H2 O8 Sr1 Te2 in C2/c; DFT (r2SCAN); crystallographic density Dx: 4.45 g cm⁻³; energy relative to competing phases: 52 meV atom⁻¹; cohesive energy (E_coh): 3.99 eV atom⁻¹
Hg1 P3 Si12 Zn3 in P-31m; r²SCAN+rVV10; crystallographic density Dx: 3.35 g cm⁻³; energy relative to competing phases: 72 meV atom⁻¹; cohesive energy (E_coh): 3.96 eV atom⁻¹
Ac1 Ba14 Bi6 In6 O42 Pa1 in R-3; r²SCANh; crystallographic density Dx: 7.64 g cm⁻³; energy relative to competing phases: 6 meV atom⁻¹
As1 Ba1 O6 V1 in P21/c; DFT (r2SCAN); crystallographic density Dx: 4.56 g cm⁻³; energy relative to competing phases: -14 meV atom⁻¹; cohesive energy (E_coh): 5.35 eV atom⁻¹